Simulation summary

Crystal  Symmetry  System  Theory  Remark  Result
Cd₃PbS₃Se  P4/mmm  -  r2SCAN  -  reflectance (589 nm) 35.21 %; n(193 nm) 1.402; extinction coefficient at 193 nm 1.710
Cr₂FePtNi₂ intermetallic  P4mm  -  MS1  doubtful  reflectance (589 nm) 68.15 %; n(589 nm) 3.803; extinction coefficient at 589 nm 4.970; n(193 nm) 1.156; extinction coefficient at 193 nm 1.883
HfZrI₄Cl₂  C2  -2% biaxial strain in the (001) plane  r²SCAN+D3(BJ)  -  reflectance (589 nm) 11.32 %; n(589 nm) 2.011; extinction coefficient at 589 nm 0.065; n(193 nm) 2.136; extinction coefficient at 193 nm 0.952
magnesium indium selenide  I422  at 4 GPa  WC  -  reflectance (589 nm) 37.29 %; n(589 nm) 4.046; extinction coefficient at 589 nm 0.589; n(193 nm) 1.604; extinction coefficient at 193 nm 2.257
AgNbS₃ (silver niobium sulfide)  P2₁/m  -  rev-vdW-DF2  -  reflectance (589 nm) 35.39 %; n(589 nm) 3.123; extinction coefficient at 589 nm 1.528; n(193 nm) 1.584; extinction coefficient at 193 nm 1.715
Ti4N5  I4/m  -  PBEsol  -  reflectance (589 nm) 40.65 %; n(589 nm) 3.073; n(193 nm) 2.087; extinction coefficient at 193 nm 2.073
silicon disulfide  P6₃/mmc  -  rev-vdW-DF2  -  reflectance (589 nm) 28.64 %; n(589 nm) 2.979; extinction coefficient at 589 nm 0.930; n(193 nm) 2.767; extinction coefficient at 193 nm 3.186
Hf₃NbC₂Si₂  P3̄m1  P-3m1 order with 0% unlike pairs  r2SCAN  -  reflectance (589 nm) 51.36 %; n(589 nm) 3.492; extinction coefficient at 589 nm 2.922; n(193 nm) 2.024; extinction coefficient at 193 nm 2.042